HfPtGa2 (Cmcm) by r2SCAN => L* (CIELAB colour) 77, a* 2, b* -1, chroma in the CIE L*a*b* colour space 2
Hg1 K2 O4 Pb1 (P2/m) by r2SCAN => conduction-band effective mass along b 0.33 m_e, electron effective mass along a 0.36 m_e, conduction-band effective mass normal to the (001) plane 0.44 m_e
Mo1 Nb2 Rh9 (P4/mmm) by r2SCAN => elastic stiffness constant C11 442 GPa, elastic stiffness constant C12 199 GPa, elastic stiffness constant C13 199 GPa, elastic stiffness constant C33 440 GPa, elastic stiffness constant C44 193 GPa, elastic stiffness constant C66 195 GPa
Li11Nb12O36 (P1) by r2SCAN => bulk modulus B_0 111 GPa